First-principles data

## Ca2RhPtZn (Imm2), (010) surface, ending in Ca over RhPtZn
DFT-r2SCAN results
work function: 2.2 eV

## PrAlGe(101) (I4$_{1}$md), top layer Pr, then Al
DFT-r2SCAN results
work function: 3.0 eV